We ran PBEsol on MoP2 (space group C2/m) (at 12 GPa) and found that its mean density of states in a window of roughly ±0.2 eV centred on EF is 0.186 states/eV per atom.
When Hf2AlC MAX phase (space group P63/mmc) is calculated with HSE06, the mean density of states in a window of roughly ±0.2 eV centred on EF is 0.234 states/eV per atom, the polycrystalline shear modulus in the Voigt-Reuss-Hill approximation is 117.6 GPa, the E_Hill is 277.4 GPa, the second-order elastic constant C11 is 317.0 GPa, the second-order elastic constant C12 is 63.15 GPa and the second-order elastic constant C13 is 65.82 GPa.
We ran PBEsol on ordered Sn0.5Ge0.25Si0.25 (space group P3m1) and found that its mean density of states in a window of roughly ±0.2 eV centred on EF is 0.170 states/eV per atom.
We ran r2SCAN on rhombohedral Bi (space group R-3m) (+3% uniaxial strain along [1-100]) and found that its mean density of states in a window of roughly ±0.2 eV centred on EF is 0.074 states/eV per atom, its strain-induced change in total energy is 4.576 meV/atom and its axial stress under uniaxial loading (tensile positive) is 0.839 GPa.
We ran r2SCAN on ScMo5 (space group C2/m) (at 6 GPa) and found that its mean density of states in a window of roughly ±0.2 eV centred on EF is 0.634 states/eV per atom.
When LaNi2Si2 (space group I4/mmm) is calculated with PBEsol, the mean density of states in a window of roughly ±0.2 eV centred on EF is 0.791 states/eV per atom.
We ran HSE06 on MgAu2Sn (space group P4/mmm) and found that its mean density of states in a window of roughly ±0.2 eV centred on EF is 0.310 states/eV per atom.
When TiSe (space group P63/mmc) (+1% uniaxial strain along [0001]) is calculated with LDA (VWN), the mean density of states in a window of roughly ±0.2 eV centred on EF is 0.545 states/eV per atom and the Fermi velocity averaged over the Fermi surface is 2.477 10⁵ m/s.
When Ti4GaGe (space group P4/mmm) is calculated with r2SCAN, the mean density of states in a window of roughly ±0.2 eV centred on EF is 0.447 states/eV per atom, the directionally averaged bare plasma frequency is 2.720 eV, the intraband plasma energy for polarisation parallel to the basal plane is 3.048 eV, the Drude plasma frequency for light polarized along c is 1.903 eV, the direction-averaged ρλ is 24.98 10⁻¹⁶ Ω m² and the basal-plane ρλ is 20.05 10⁻¹⁶ Ω m².
When Y2AlSi2 (space group Immm) (+0.5% biaxial strain in the (001) plane) is calculated with PBEsol, the mean density of states in a window of roughly ±0.2 eV centred on EF is 0.492 states/eV per atom, the strain-induced change in total energy is 0.548 meV/atom and the average in-plane normal stress (+ tensile, − compressive) is 0.902 GPa.
We ran r2SCAN on LiCo2P2 (space group I4/mmm) and found that its mean density of states in a window of roughly ±0.2 eV centred on EF is 0.501 states/eV per atom.
When Zr4GaGeC2 (space group P-6m2) is calculated with r2SCAN, the mean density of states in a window of roughly ±0.2 eV centred on EF is 0.335 states/eV per atom.
When ScCu2In (space group Fm-3m) (on the lattice of GdCu2In) is calculated with HSE12s, the mean density of states in a window of roughly ±0.2 eV centred on EF is 0.324 states/eV per atom and the Fermi velocity averaged over the Fermi surface is 7.228 10⁵ m/s.
We ran PBEsol+U on Ba2ZrTaO6 (space group P4/mmm) and found that its mean density of states in a window of roughly ±0.2 eV centred on EF is 0.211 states/eV per atom.
When LaSnO (space group P4/nmm) is calculated with LDA, the mean density of states in a window of roughly ±0.2 eV centred on EF is 0.226 states/eV per atom.
We ran HSE06+D3(BJ) on TaMoS3Te (space group P3m1) (+1% biaxial strain in the (0001) plane) and found that its mean density of states in a window of roughly ±0.2 eV centred on EF is 0.172 states/eV per atom, its spin polarisation in the vicinity of the Fermi level is -66.36 %, its maximum spin magnetic moment on a single atom is 0.378 μ_B, its strain-induced change in total energy is 2.614 meV/atom and its average in-plane normal stress (+ tensile, − compressive) is 2.378 GPa.